Calculated properties

r2SCAN-D4//ωB97X-D3(BJ) gives the gas-phase dissociative ionization e⁻ + AcOtBu → CH3C(O)OC(CH3)2⁺ + CH3 + 2 e⁻ (parent molecule: tert-butyl acetate) a thermochemical threshold energy at 0 K of 9.67 eV.
r2SCAN meta-GGA gives a substitutional iridium impurity at the gallium site in wurtzite GaN (space group P63mc, hexagonal) (net charge +2 e) a displacement of Ir from the lattice site of 0.08 Å.
r2SCAN+rVV10 gives a surface O atom (bonded to 2 Hf, and to Al of the adsorbate; 1.6 Å below the adsorbate-free surface's top heavy atom) beside intact adsorbed AlCl3 on amorphous HfO2 with 6.7 OH groups/nm² (surface coverage 0.84 nm⁻²) (remark: one small patch, and a learned potential made the glass; a bond of the surface opens) a shortest bond length O-Hf of 2.11 Å, a longest bond length O-Hf of 2.20 Å and a bond length O-Al (to the adsorbate) of 1.75 Å.
HSE06-D3(BJ)//r2SCAN+rVV10 predicts that the reaction Zr* + 4 F* + 3 C2H6(g) → Zr vacancy + ZrF(C2H5)3(g) + 3 HF(g) at a top Zr atom (originally bonded to 6 F) on ZrF4(100) in the β phase (simulation cell with a 1.54 nm² cross-section parallel to the surface) (remark: r2SCAN+rVV10 missed its lab check on which materials etch) has an overall reaction energy per atom removed of 10.38 eV.